Simulation summary

c-Si, pair made of a substitutional Ge dopant and interstitial Si, charge -1, spin 1/2, about Cs symmetry, nucleus: Si with 4 Si at 2.33 to 2.35 Å, 3.99 Å from the atom with the most spin, mean of 2 alike by DD-PBE0 on HSE06 geometries (remark: probably depends on the cell's size; sensitive to the k-mesh) -> local spin population from Voronoi analysis 0.009 electrons
4H-SiC, pair made of interstitial C and an O interstitial, 4H polytype, charge +1, spin 1/2, about Cs symmetry, nucleus: Si with 4 C at 1.85 to 1.89 Å, 2.46 Å from the atom with the most spin, mean of 2 alike by HSE06 -> local spin population from Voronoi analysis 0.032 electrons, s-orbital spin population in the atom's PAW sphere 0.004 electrons, net p-electron spin within the atom's projector augmented-wave sphere 0.009 electrons, atomic d spin population ρd (PAW sphere) 0.008 electrons
β-Si₃N₄ (P6₃/m, hexagonal), Si-site C, charge -3, spin 1/2, about C1 symmetry, nucleus: C with 2 N at 1.45 Å and 1 Si at 1.94 Å, part of the defect and with the most spin by r2SCAN on HSE06 geometries (remark: this charge is never the stable one) -> local spin population from Voronoi analysis 0.694 electrons
monoclinic HfO2 (P21/c), Ti on Hf's site, charge -2, spin 1, about C1 symmetry, nucleus: Hf with 7 O at 1.97 to 2.29 Å, 3.92 Å from the atom with the most spin by PBEsol on HSE06 geometries -> local spin population from Voronoi analysis 0.014 electrons
α-quartz SiO₂, Si-site Nb, charge 0, spin 1/2, about C2 symmetry, nucleus: Nb with 4 O at 1.89 to 1.90 Å, part of the defect and with the most spin by DD-PBE0 on HSE06 geometries -> local spin population from Voronoi analysis 0.783 electrons